According to PBEsol, for the best-conducting or the mean polarisation, L12 Cu3Al (Pm-3m) (wavelength: 800, thickness: 10) has an energy of the lowest plasmon for the best-conducting or the mean polarisation of 17.97 eV.

According to r²SCAN+rVV10, for the best-conducting or the mean polarisation, tetragonal Au2 Br1 Tl2 (I4/mmm, #139) (remark: above a zero of ε1 at 1.76 eV that is too damped to count) has an energy of the lowest plasmon for the best-conducting or the mean polarisation of 10.43 eV.

At the r²SCAN, for the best-conducting or the mean polarisation level, orthorhombic Ru1 Th1 (Cmcm, #63) shows an energy of the lowest plasmon for the best-conducting or the mean polarisation of 13.24 eV.

At the r²SCAN+rVV10, for the best-conducting or the mean polarisation level, monoclinic Bi1 In3 Li1 (Cm, #8) shows an energy of the lowest plasmon for the best-conducting or the mean polarisation of 11.18 eV.